Computed values

| compound | system | functional | remark | result |
|---|---|---|---|---|
| EtOH adsorbed on GaAs(110), with one OH on each top Ga and one H on each top As | coverage 0.74 per nm², intact | RPBE-D3//r²SCAN+rVV10 | not checked against measurements; the surface is metastable, as it has a lower form | adsorption energy (negative if bound) -0.73 eV |
| MoF5 on Si-precovered (8.9 nm⁻²), Si-terminated Mo3Si(110) | supercell area of 1.35 nm² | rev-vdW-DF2 | this method missed its lab check on clean surfaces | adsorption energy E_ads (negative = bound) -1.88 eV |
| (CH3)2NNH2 adsorbed on Mo(110) precovered with 1.7 C6H6 per nm² | 1.75 nm² cell | r²SCAN+rVV10//rev-vdW-DF2 | the same calculation in rev-vdW-DF2 missed its lab check on clean surfaces | adsorption energy E_ads (negative = bound) -1.50 eV |
| Hf(NMe2)4 adsorbed on amorphous Ta2O5 with 4.7 OH per nm² | molecular adsorption, coverage 0.79 nm⁻² | r²SCAN+rVV10 | not checked against measurements; one small patch, and a learned potential made the glass; the surface is metastable, as it has a lower form; at best metastable, as a reacted form is lower in r2SCAN+rVV10 | adsorption energy (negative if bound) -2.13 eV |
| I adatom on CsCl-type RuSi(110) with a mixed Ru/Si termination and a preadsorbed O coverage of 12.3 nm⁻² | supercell area of 0.97 nm² | rev-vdW-DF2 | this method missed its lab check on clean surfaces; the surface itself rearranges; the layer rearranges into a lower form than its reference; the layer has a lower arrangement that the search missed; the search may have missed a lower arrangement of the layer; may include a further rebuilding of the surface | adsorption energy E_ads (negative = bound) -2.28 eV; shift in adsorption energy vs. the clean surface (positive if weaker) 0.44 eV |
| CH3CN adsorbed on Si-terminated CoSi2(111) precovered with 2.7 Co per nm² | 1.12 nm² cell | RPBE//rev-vdW-DF2 | the same calculation in rev-vdW-DF2 missed its lab check on clean surfaces | adsorption energy E_ads (negative = bound) -0.46 eV; shift in adsorption energy vs. the clean surface (positive if weaker) -0.06 eV |
| CH3 adsorbate on a bare m-HfO2(-111) slab | molecular adsorption, coverage 0.76 nm⁻² | HSE06-D3//r²SCAN+rVV10 | not checked against measurements | adsorption energy (negative if bound) -0.51 eV |
| Al(acac)Cl2/NiAl(100) (Al-terminated) | acac: acetylacetonate | r²SCAN+rVV10//rev-vdW-DF2 | the same calculation in rev-vdW-DF2 missed its lab check; an adsorbate has partly split | adsorption energy E_ads (negative = bound) -3.85 eV; formation energy with Al(s), CH4(g), H2O(g), HCl(g) and H2(g) as reference species -2.28 eV |
| CHF3 adsorbed on bare θ-TaN(0001), ending in Ta | coverage 1.12 per nm², intact | rev-vdW-DF2 | the same calculation in r2SCAN+rVV10 missed its lab check; the surface is metastable, as it has a lower form | adsorption energy (negative if bound) -0.15 eV |
| Ti(CH3)Cl3 adsorbed on the Si-terminated C54-TiSi2(111) surface precovered with 8.8 Si atoms/nm² | supercell area of 1.36 nm² | rev-vdW-DF2 | this method missed its lab check on clean surfaces | adsorption energy E_ads (negative = bound) -0.48 eV |
| HfCpCl3 adsorbed on Hf/N-terminated HfN(100) | - | r²SCAN+rVV10//rev-vdW-DF2 | the same calculation in rev-vdW-DF2 missed its lab check | adsorption energy E_ads (negative = bound) -4.06 eV; formation energy referenced to solid Hf and gas-phase CH4, HCl and H2 -3.26 eV |
| HF adsorbed on Si-terminated IrSi(011) (axes b < a < c) precovered with 10.2 F per nm² | 1.57 nm² cell | optB88-vdW//rev-vdW-DF2 | the same calculation in rev-vdW-DF2 missed its lab check on clean surfaces; the surface itself rearranges; the layer rearranges into a lower form than its reference; an adsorbed state may be short-lived; the layer has a lower arrangement that the search missed; the search may have missed a lower arrangement of the layer; may include a further rebuilding of the surface | adsorption energy E_ads (negative = bound) -0.31 eV; shift in adsorption energy vs. the clean surface (positive if weaker) 0.02 eV |